Compound	Symmetry	Case	Functional	Remark	Result
tetragonal GaCuBe2Te4	I-42m	Pd at the Cu position, 1 out of 4	mBJ	doubtful	cell spin magnetic moment 0.331 Bohr magnetons; highest spin magnetic moment among all atomic sites 0.137 Bohr magnetons
trigonal HgCd5SeTe5	P3m1	Ga at the Hg position, 1 out of 4	r²SCAN	doubtful: the moment doesn't fit the electron count, so bands are partly filled on this k-mesh	cell spin magnetic moment 0.556 Bohr magnetons; highest spin magnetic moment among all atomic sites 0.105 Bohr magnetons
monoclinic Sn2K2S5	C2/c	As at the S position (site 1 of 3), 1 out of 20	r2SCAN+rVV10	-	cell spin magnetic moment 1 Bohr magnetons; highest spin magnetic moment among all atomic sites 0.501 Bohr magnetons
rhombohedral NaHS	R3m	Sb at the S position, 1 out of 12	mBEEF	-	cell spin magnetic moment 1.001 Bohr magnetons; highest spin magnetic moment among all atomic sites 0.320 Bohr magnetons
Sr2Sb	I4/mmm	Ga substituting for Sb, 1 in 10	HSE06+SOC	-	cell spin magnetic moment 1.995 Bohr magnetons; highest spin magnetic moment among all atomic sites 0.199 Bohr magnetons; maximum magnitude of the site-projected orbital moment 0.001 Bohr magnetons
rhombohedral ordered AlP0.2Sb0.8	R3m	Pb at the Al position (site 1 of 5), 1 out of 20	SOGGA11	doubtful: the moment doesn't fit the electron count, so bands are partly filled on this k-mesh	cell spin magnetic moment 0.556 Bohr magnetons; highest spin magnetic moment among all atomic sites 0.071 Bohr magnetons
haradaite (VSrSi2O7)	-	N at the O position (site 4 of 4), 1 out of 28	WC	-	cell spin magnetic moment 3 Bohr magnetons; highest spin magnetic moment among all atomic sites 0.999 Bohr magnetons
rhombohedral NiNaAsO4	R-3	N at the O position (3-fold site), 1 out of 24	GGA-PBEsol	-	cell spin magnetic moment 11 Bohr magnetons; highest spin magnetic moment among all atomic sites 1.561 Bohr magnetons
chalcopyrite AgAlS2	I-42d	W substituting for Al, 1 in 10	r²SCAN	-	cell spin magnetic moment 1 Bohr magnetons; highest spin magnetic moment among all atomic sites 0.551 Bohr magnetons
low quartz (SiO2)	-	Li at the Si position, 16.7% Li-doped	TASK	-	cell spin magnetic moment 3 Bohr magnetons; highest spin magnetic moment among all atomic sites 0.684 Bohr magnetons
La2ScAlO6	P21/c	Ca substituting for Sc, 1 in 4	HLE16	doubtful	cell spin magnetic moment 1.002 Bohr magnetons
rhombohedral RhLiNa2Cl6	R3	neutral Na vacancy defect (site 1 of 2), cell size N_atoms = 30	optB88-vdW	-	cell spin magnetic moment 1 Bohr magnetons; highest spin magnetic moment among all atomic sites 0.316 Bohr magnetons